Formula	Case	Theory	Remark	Ni–O distance (bond broken in the reaction) [Å]	Nickel-oxygen bond order from Mayer analysis for the bond that the reaction breaks	Al–H distance (bond broken in the reaction) [Å]	Aluminum-hydrogen bond order from Mayer analysis for the bond that the reaction breaks	Separation of the nickel and hydrogen atoms between which the reaction forms a bond [Å]	Mayer bond order for the nickel–hydrogen bond established in the course of the reaction
product complex of the gas-phase ligand exchange Ni(dmap)2 + AlH3 → NiH(dmap) + AlH2(dmap)	singlet; dmap: 1-dimethylamino-2-propoxide	ωB97X-D3(BJ)	spin-contaminated	3.47	0.00	3.56	0.00	1.47	1.00